Computed values

| compound | symmetry | theory | calculated band gap Eg [eV] |
|---|---|---|---|
| SnBi2Te4 | R-3m | r²SCAN+rVV10 | 0.69 |